Calculations on the (11-20) surface of SnSi3C4 (R3m) (8.1 Å film) with PBE yield an electron affinity of 4.9 eV.
With optB88-vdW, we obtain for an atomically thin sheet of ordered Cd0.5Zn0.5Cl2 (C2/m) (2 layers) an electron affinity of 4.3 eV.
Calculations on the (001) surface of lime (calcium oxide) (19.4 Å film) with PBE yield an electron affinity of 1.1 eV. In experiments on CaO (Fm-3m), the electron affinity is 1 eV.
Calculations on the (110) surface of rutile MgF2 (P42/mnm) (9.8 Å film) with PBE yield an electron affinity of 2.8 eV.
Calculations on the (100) surface of Sc2AlN3 (Cmc21) (5.3 Å film) with PW91 yield an electron affinity of 2.1 eV.
Calculations on the (001) surface of rutile tin dioxide (P42/mnm) (8.0 Å film) with PBEsol yield an electron affinity of 5.9 eV. When SnO2 (P42/mnm) is measured, the electron affinity is 4.8 eV.
Calculations on the (11-20) surface of ordered Mg0.5Hg0.5Se0.5Te0.5 (R3m) (11.1 Å film) with r2SCAN yield an electron affinity of 4.3 eV.
With r²SCAN+D4, we obtain for the (10-10) surface of MgCd2Zn3O6 (P31m) (10.2 Å film) an electron affinity of 4.4 eV.